DFT results

PBEsol run on α-AgGaO₂ (101̄0) in R3̄m, #166, 5.2 Å film finished: surface energy = 1.23 J/m2
optB88-vdW run on hexagonal Co₃Si (0001) in P6₃/mmc, #194, 3.9 Å film (remark: doubtful: it includes the strain energy of another functional's geometry) finished: surface energy = 2.26 J/m2
rigid-ion Morse (force field) run on monoclinic ZrO2 in P21/c, (001) surface, 8.0 Å film finished: surface energy = 2.51 J/m2; vs experiment: ZrO2 (monoclinic, P21/c): mean surface energy 3.4 J/m² (surface enthalpy, anhydrous surface, averaged over facets, calorimetry on nanoparticles)
r²SCAN run on orthorhombic GeSiTi (100) in Fdd2, #43, 4.9 Å film (remark: doubtful: it includes the strain energy of another functional's geometry) finished: surface energy = 1.17 J/m2
r²SCAN run on MnP-type IrSi in Pnma, (001) surface, 9.4 Å film (remark: doubtful: it includes the strain energy of another functional's geometry) finished: surface energy = 2.41 J/m2
MACE-MPA-0+D3(BJ) (machine-learned potential) run on cubic S₂Sn (001) in Fd3̄m, #227, 7.8 Å film finished: surface energy = 0.56 J/m2
AM05 run on hexagonal NiPt (112̄0) in P6̄m2, #187, 6.7 Å film (remark: doubtful: it includes the strain energy of another functional's geometry) finished: surface energy = 2.55 J/m2
PET-OMAD-S (machine-learned potential) run on orthorhombic SbZn (010) in Pbca, #61, 3.8 Å film finished: surface energy = 0.40 J/m2
LDA run on orthorhombic NiSb₂ (001) in Pnnm, #58, 11.7 Å film finished: surface energy = 1.27 J/m2
PBEsol run on IrCoSi2 in P21, (001) surface, 9.2 Å film (remark: doubtful: it includes the strain energy of another functional's geometry) finished: surface energy = 1.83 J/m2
PBE run on cubic AlMoRu₂ (110) in Fm3̄m, #225, 8.6 Å film (remark: doubtful: it includes the strain energy of another functional's geometry) finished: surface energy = 2.10 J/m2
LDA run on tetragonal Al₄Co (001) in I4/m, #87, 7.5 Å film (remark: doubtful: it includes the strain energy of another functional's geometry) finished: surface energy = 1.13 J/m2
PET-MAD-S 1.6 (machine-learned potential) run on orthorhombic ordered W₀.₇₅Mo₀.₂₅Si₂ (010) in Immm, #71, 3.9 Å film finished: surface energy = 2.07 J/m2
PBE run on CaB6 in Pm-3m, (110) surface, 11.7 Å film finished: surface energy = 2.95 J/m2
r²SCAN run on orthorhombic CoCu₂Ni (110) in Pmmm, #47, 4.1 Å film (remark: doubtful: it includes the strain energy of another functional's geometry) finished: surface energy = 1.75 J/m2
PBE run on HfMoP2 in Imm2, (010) surface, 6.8 Å film finished: surface energy = 2.01 J/m2
PET-MAD-S 1.6 (machine-learned potential) run on trigonal CdHgSe₃Zn (112̄0) in P3m1, #156, 4.2 Å film finished: surface energy = 0.26 J/m2
WC run on AuAg in R-3m, (10-10) surface, 5.9 Å film (remark: doubtful: it includes the strain energy of another functional's geometry) finished: surface energy = 1.18 J/m2
PBE run on orthorhombic ordered Sc₀.₅Al₀.₅N (010) in Pmmn, #59, 10.9 Å film (remark: doubtful: it includes the strain energy of another functional's geometry) finished: surface energy = 0.95 J/m2
PET-OMat-S (machine-learned potential) run on cubic AlCuGa (110) in F4̄3m, #216, 12.2 Å film finished: surface energy = 1.07 J/m2
PBE run on orthorhombic BiGaNi₂ (100) in Pmn2₁, #31, 8.1 Å film finished: surface energy = 0.94 J/m2
MACE-MPA-0 (machine-learned potential) run on orthorhombic O₅Ta₂ (100) in Cmmm, #65, 9.7 Å film finished: surface energy = 0.69 J/m2
PET-MAD-S 1.6 (machine-learned potential) run on tetragonal ordered AlP₀.₅As₀.₅ (100) in P4̄m2, #115, 13.9 Å film finished: surface energy = 0.91 J/m2
WC run on rock-salt ClLi (110), 16.1 Å film (remark: doubtful: it includes the strain energy of another functional's geometry) finished: surface energy = 0.36 J/m2
PET-OMat-S (machine-learned potential) run on CsCl-type CsH (110) in Pm3̄m, #221, 13.6 Å film finished: surface energy = 0.14 J/m2
PBEsol run on trigonal HgMnSSe (112̄0) in P3m1, #156, 8.3 Å film finished: surface energy = 0.30 J/m2
LDA run on rhombohedral Fe₃Ni₂ (0001) in R3̄m, #166, 4.1 Å film (remark: doubtful: it includes the strain energy of another functional's geometry) finished: surface energy = 3.14 J/m2
PBE run on tetragonal C₃HfNbTa (110) in I4mm, #107, 9.1 Å film finished: surface energy = 1.42 J/m2
PBE run on tetragonal BiIn (100) in P4/nmm, #129, 7.4 Å film finished: surface energy = 0.37 J/m2
PET-OMat-S (machine-learned potential) run on tetragonal B₂CoV (100) in I4̄m2, #119, 4.4 Å film finished: surface energy = 3.52 J/m2
PET-OMAD-S+D3(BJ) (machine-learned potential) run on wurtzite AlP in P63mc, (11-20) surface, 11.7 Å film finished: surface energy = 1.22 J/m2
PET-OMat-S (machine-learned potential) run on rhombohedral ordered PbS₀.₆Se₀.₄ (112̄0) in R3̄m, #166, 8.5 Å film finished: surface energy = 0.24 J/m2